Simulation summary

| Formula | Space group | System | Method | Remark | Result |
|---|---|---|---|---|---|
| c-silicon | - | In_Si–Cᵢ pair, total magnetization (μB): 1 for q = 0, 0 for q = -1 | DD-r²SCAN | - | ΔQ (0/-1) 0.95 amu^½ Å; largest shift in atomic position between the relaxed 0 and -1 charge states 0.08 Å |
| baddeleyite (zirconia) | - | Pb_Zr defect, total magnetization (μB): 0 for q = 0, 1 for q = -1 | DFT (r2SCAN) | one charge is never the lowest (negative U) | ΔQ (0/-1) 1.64 amu^½ Å; largest shift in atomic position between the relaxed 0 and -1 charge states 0.14 Å |
| interstitial hydrogen close to the interface of o-HfO₂(100) with amorphous SiO₂ | - | 0.9 Å inside a-SiO₂ from interface 1, coordinated by 1 O (q = +1) or 1 Si (q = -1) | hybrid DFT (HSE06) | one site in one model; a metastable level; the H stays a proton, with its electrons on the stack's own atoms; this method missed its lab check; includes rebonding | ΔQ (0/-1) 10.1 amu^½ Å |
| corundum (alumina) | - | Nᵢ defect, total magnetization (μB): 0 for q = +3, 1 for q = +2 | HISS | the same atoms are lower as another defect | ΔQ (+3/+2) 4.07 amu^½ Å; largest shift in atomic position between the relaxed +3 and +2 charge states 0.59 Å |
| baddeleyite-type hafnium oxide | - | Sc_Hf–V_O pair, O site with Hf coordination number 3 and average bond distance 2.08 Å, supercell moment 1 μB for charge 0, 0 μB for charge -1, metastable atomic arrangement for charge -1 | DFT (r2SCAN) | - | ΔQ (0/-1) 2.60 amu^½ Å; largest shift in atomic position between the relaxed 0 and -1 charge states 0.15 Å |
| diamond-cubic germanium | - | Al_Ge–Al_Ge pair, total magnetization (μB): 1 for q = -1, 0 for q = -2 | HISS | the pair isn't bound at some charges | ΔQ (-1/-2) 1.94 amu^½ Å; largest shift in atomic position between the relaxed -1 and -2 charge states 0.10 Å |
| zincblende gallium phosphide | F4̄3m, no. 216 | Ag_Ga defect, total magnetization (μB): 2 for q = 0, 1 for q = -1 | DD-r²SCAN | the spin is unsure | ΔQ (0/-1) 1.71 amu^½ Å; largest shift in atomic position between the relaxed 0 and -1 charge states 0.07 Å |
| alpha-quartz SiO2 | P3221 | Zr on Si's site next to a vacancy of O, net spin 1 μB at charge +1 and 0 μB at charge 0 | HISS | one charge is never the lowest (negative U) | ΔQ (+1/0) 2.48 amu^½ Å; largest shift in atomic position between the relaxed +1 and 0 charge states 0.30 Å |
| rutile titanium dioxide | P4₂/mnm, no. 136 | Rh_Ti defect, total magnetization (μB): 3 for q = +2, 2 for q = +1 | DD-r²SCAN | depends on the cell's size | ΔQ (+2/+1) 3.55 amu^½ Å; largest shift in atomic position between the relaxed +2 and +1 charge states 0.16 Å |
| 4H-silicon carbide | - | Sc_Si–Sc_Si pair, Si(k) and Si(k) sites, total magnetization 0 μ_B (q = 0) and 1 μ_B (q = -1), metastable structure at q = -1 | DFT (r2SCAN) | the spin is unsure; may be a broken-symmetry spin state | ΔQ (0/-1) 0.97 amu^½ Å; largest shift in atomic position between the relaxed 0 and -1 charge states 0.11 Å |
| alpha-gallium nitride | - | Mg_Ga–Zn_Ga pair, total magnetization (μB): 1 for q = -1, 0 for q = -2 | hybrid DFT (HSE06) | the pair isn't bound at some charges | ΔQ (-1/-2) 1.49 amu^½ Å; largest shift in atomic position between the relaxed -1 and -2 charge states 0.10 Å |
| zincblende aluminum arsenide | F4̄3m, no. 216 | O_As defect, total magnetization (μB): 1 for q = 0, 0 for q = -1 | DFT (r2SCAN) | - | ΔQ (0/-1) 6.83 amu^½ Å; largest shift in atomic position between the relaxed 0 and -1 charge states 0.72 Å |
| zincite (zinc oxide) | - | In_Zn–V_O pair, overall spin moment 0 μB when the defect charge is +3, 1 μB when it is +2, metastable arrangement when it is +2 | HISS | one charge is never the lowest (negative U); the pair isn't bound at some charges | ΔQ (+3/+2) 10.20 amu^½ Å; largest shift in atomic position between the relaxed +3 and +2 charge states 0.87 Å |
| α-quartz GeO2 | P3121 | B on Ge's site, net spin 1 μB at charge 0 and 0 μB at charge -1 | DD-r²SCAN | - | ΔQ (0/-1) 6.17 amu^½ Å; largest shift in atomic position between the relaxed 0 and -1 charge states 0.70 Å |
| near-interface O_i at the GaN(0001)/Al₂O₃ interface | - | 5.1 Å deep in amorphous Al₂O₃, from the N-face GaN(0001̄) interface (no. 2), bonded to 2 Al and 1 O (charge 0) or to 3 Al (charge -2) | hybrid DFT (HSE06) | one site in one model; a metastable level; the defect moves or rebonds away from this site; its depth differs with its charge; this method missed its lab check; includes rebonding | ΔQ (0/-1) 3.3 amu^½ Å |
| β-gallium oxide | C2/m, no. 12 | N_O–V_Ga pair, Ga site: 4-fold O coordination, mean distance 1.84 Å, O site: 3-fold Ga coordination, mean distance 1.87 Å, net moment 0 μB (q = +2) and 1 μB (q = +1) | DFT (r2SCAN) | one charge is never the lowest (negative U); the same atoms are lower as another defect; it has rearranged away from the named sites | ΔQ (+2/+1) 2.81 amu^½ Å; largest shift in atomic position between the relaxed +2 and +1 charge states 0.20 Å |